Compound  Symmetry  Case  Method  Remark  Result
TaNbRuCo₃  #160  -  RPA@PBEsol  doubtful: it includes the strain energy of another functional's geometry  ΔH_f -0.1 eV per atom
Ag2ZnSiSSe3  Cm  Cm order with 50% unlike pairs  HSE06  -  ΔH_f -0.5 eV per atom
Sr₄N₄ClF  #5  -  SevenNet-l3i5 (machine-learned potential)  -  lowest zone-center optical phonon frequency (negative if imaginary) -66.81 1/cm
BaAl₂SnO₆  #123  at a pressure of 12 GPa  revTPSS  -  DOS near E_F (about ±0.2 eV) 0.125 states/eV per atom